First-principles data

compound & case & functional & d(Si–Sn) at the TS (bond formed) [Å] & d(C–Ge) at the TS (bond formed) [Å] & transition-state interatomic distance of the Si–C bond broken in the reaction [Å] & minimum possible magnitude of the imaginary frequency at the saddle point [cm⁻¹] \\
\hline
Ge(001)-(2×1):H surface, apart from the reacting sites & reaction SiH3CH3(g) → SiH3* + CH3* (dissociative adsorption; SiH3 goes to the Sn atom and CH3 to the Ge atom) at neighbouring atoms of two dimers in one row (bare Ge and bare Sn), 2.56 nm² supercell & r²SCAN+rVV10 & 2.93 & 2.27 & 2.13 & 318 \\